With DFT (r2SCAN), we obtain for the iridium germanide IrGe (space group P2$_{1}$3) a ρ$_{calc}$ of 15.07 g/cm³, a mean distance to the closest neighbouring atom of 2.553 angstrom, a cell length a of 4.887 angstrom and an average distance from the Ir site to its 13 nearest neighbors of 2.816 angstrom.
Calculations on the Mn-Pd-Al compound Mn$_{2}$Pd$_{3}$Al (space group P4mm) (non-spin-polarized) with DFT (PBEsol) yield an atomic volume of 13.1 Å^3/atom.